DFT results

With ωB97M-V//ωB97X-D3(BJ), we obtain for the reaction GeF(NH2)2⁺(g) → Ge(NH2)2(g) + F⁺(g) (remark: not checked against measurements) a dissociation energy D_0 of 13.56 eV. With ωB97M-V//ωB97X-D3(BJ), we obtain for the gas-phase dissociation Cr(acac)⁻ → Cr⁻ + acac (acac: acetylacetonato) (remark: not checked against measurements) a dissociation energy D_0 of 3.37 eV. Calculations on the gas-phase dissociation GeHMe2Cl⁻ → GeMe2Cl⁻ + H with ωB97M-V//ωB97X-D3(BJ) (remark: not checked against measurements; the ion is at best metastable; a dipole-bound anion wouldn't show in this basis) yield a dissociation energy D_0 of 1.29 eV. With ωB97M-V//ωB97X-D3(BJ), we obtain for the gas-phase dissociation RhCp(C2Me2)⁻ → Rh(C2Me2) + Cp⁻ (C2Me2: 2-butyne) (remark: not checked against measurements) a dissociation energy D_0 of 2.62 eV. Calculations on the gas-phase reaction BH2Br⁻ → BH2 + Br⁻ with ωB97M-V//ωB97X-D3(BJ) (remark: not checked against measurements) yield a dissociation energy D_0 of 1.52 eV. With ωB97M-V//ωB97X-D3(BJ), we obtain for the gas-phase dissociation InEt(hmds)⁻ → In(hmds) + C2H5⁻ (hmds: bis(trimethylsilyl)amido) (remark: not checked against measurements) a dissociation energy D_0 of 2.70 eV. Calculations on the reaction WO2I2⁺(g) → WOI2(g) + O⁺(g) with ωB97M-V//ωB97X-D3(BJ) (remark: not checked against measurements) yield a dissociation energy D_0 of 10.39 eV. Calculations on the gas-phase dissociation ReO2(NMe2)⁺ → ReO2 + NMe2⁺ with ωB97M-V//ωB97X-D3(BJ) (remark: not checked against measurements; a ground state's spin is unsure; the ion is taken intact, though it has a lower isomer) yield a dissociation energy D_0 of 4.80 eV. With ωB97M-V//ωB97X-D3(BJ), we obtain for the gas-phase dissociation HfCpBr3⁺ → HfBr3 + Cp⁺ (remark: not checked against measurements) a dissociation energy D_0 of 3.67 eV. With ωB97M-V//ωB97X-D3(BJ), we obtain for the gas-phase dissociation In(OH)⁺ → In⁺ + OH (remark: not checked against measurements) a dissociation energy D_0 of 0.66 eV. Calculations on the gas-phase dissociation Ru(dmbd)(CO)⁺ → Ru(dmbd)⁺ + CO (dmbd: 2,3-dimethylbutadiene) with ωB97M-V//ωB97X-D3(BJ) (remark: not checked against measurements; far from the other functionals) yield a dissociation energy D_0 of 1.48 eV. With ωB97M-V//ωB97X-D3(BJ), we obtain for the gas-phase dissociation W(CO)(PH3)⁻ → W(PH3)⁻ (rearranged) + CO (remark: not checked against measurements; spin-contaminated) a dissociation energy D_0 of 0.32 eV. Calculations on the reaction WSCl2⁺(g) → WCl2(g) + S⁺(g) with ωB97M-V//ωB97X-D3(BJ) (remark: not checked against measurements; a ground state's spin is unsure) yield a dissociation energy D_0 of 7.48 eV. With ωB97M-V//ωB97X-D3(BJ), we obtain for the gas-phase dissociation Rh(CO)⁺ → Rh + CO⁺ (remark: not checked against measurements; a ground state's spin is unsure; an atom's spin-orbit lowering may be too small) a dissociation energy D_0 of 8.68 eV. With ωB97M-V//ωB97X-D3(BJ), we obtain for the gas-phase dissociation SnH2(OH)2⁻ → SnH2(OH) + OH⁻ (remark: not checked against measurements) a dissociation energy D_0 of 2.41 eV. Calculations on the gas-phase dissociation TeH(SiH3)⁺ → TeH⁺ + SiH3 with ωB97M-V//ωB97X-D3(BJ) (remark: not checked against measurements) yield a dissociation energy D_0 of 3.21 eV. With ωB97M-V//ωB97X-D3(BJ), we obtain for the gas-phase dissociation Co(SiCl3)(CO)2⁻ → Co(CO)2 + SiCl3⁻ (remark: not checked against measurements; the double hybrid and the other functionals disagree) a dissociation energy D_0 of 1.80 eV. Calculations on the gas-phase dissociation MoSCl3⁻ → MoCl3⁻ + S with ωB97M-V//ωB97X-D3(BJ) (remark: not checked against measurements; unsure, as CCSD(T) disagrees) yield a dissociation energy D_0 of 4.50 eV. With ωB97M-V//ωB97X-D3(BJ), we obtain for the unimolecular decomposition BCl2(O2CH)⁻ → O2CH + BCl2⁻ in vacuum (remark: not checked against measurements) a dissociation energy D_0 of 5.08 eV. Calculations on the gas-phase dissociation CF3CH2OH⁻ (in loosely held pieces) → CF3⁻ + CH2OH (parent molecule: 2,2,2-trifluoroethanol) with ωB97M-V//ωB97X-D3(BJ) (remark: not checked against measurements; the ion is at best metastable) yield a dissociation energy D_0 of 1.96 eV. With ωB97M-V//ωB97X-D3(BJ), we obtain for the MoH(CO)4⁺ + CO dissociation channel of isolated MoH(CO)5⁺ (remark: not checked against measurements; far from the other functionals) a dissociation energy D_0 of 1.39 eV. Calculations on the gas-phase dissociation PH(NMe2)⁺ → PH⁺ + NMe2 with ωB97M-V//ωB97X-D3(BJ) (remark: not checked against measurements) yield a dissociation energy D_0 of 6.32 eV. With ωB97M-V//ωB97X-D3(BJ), we obtain for the gas-phase dissociation GeH3Ph⁺ → GeH3⁺ + Ph (remark: not checked against measurements) a dissociation energy D_0 of 2.71 eV. With ωB97M-V//ωB97X-D3(BJ), we obtain for the gas-phase dissociation BMe2(NH3)⁻ (in loosely held pieces) → BMe2⁻ + NH3 (remark: not checked against measurements; the ion is at best metastable; a dipole-bound anion wouldn't show in this basis) a dissociation energy D_0 of 0.32 eV. With ωB97M-V//ωB97X-D3(BJ), we obtain for the gas-phase dissociation ZrCpBr3⁻ → ZrCpBr2 + Br⁻ (remark: not checked against measurements) a dissociation energy D_0 of 2.13 eV. Calculations on the gas-phase dissociation InMe(OSiH3)⁺ → InMe⁺ + SiH3O with ωB97M-V//ωB97X-D3(BJ) (remark: not checked against measurements) yield a dissociation energy D_0 of 3.40 eV. With ωB97M-V//ωB97X-D3(BJ), we obtain for H atom loss from gas-phase SiHF3⁻ to give SiF3⁻ (remark: not checked against measurements; the ion is at best metastable) a dissociation energy D_0 of 1.00 eV. With ωB97M-V//ωB97X-D3(BJ), we obtain for H atom loss from gas-phase TiH3⁻ to give TiH2⁻ (remark: not checked against measurements; a ground state's spin is unsure) a dissociation energy D_0 of 3.19 eV. Calculations on the gas-phase dissociation GeMe3(NHtBu)⁺ → GeMe3 + NHtBu⁺ (rearranged) with ωB97M-V//ωB97X-D3(BJ) (remark: not checked against measurements) yield a dissociation energy D_0 of 0.91 eV. With ωB97M-V//ωB97X-D3(BJ), we obtain for the reaction AlH(SiH3)⁺(g) → Al(SiH3)(g) + H⁺(g) (remark: not checked against measurements) a dissociation energy D_0 of 9.01 eV. With ωB97M-V//ωB97X-D3(BJ), we obtain for the gas-phase dissociation RhCp(thf)⁺ → RhCp + THF⁺ (thf: tetrahydrofuran) (remark: not checked against measurements) a dissociation energy D_0 of 4.42 eV. Calculations on the gas-phase dissociation Si(OH)(OtBu)⁺ → Si(OH)⁺ + OtBu with ωB97M-V//ωB97X-D3(BJ) (remark: not checked against measurements) yield a dissociation energy D_0 of 2.87 eV.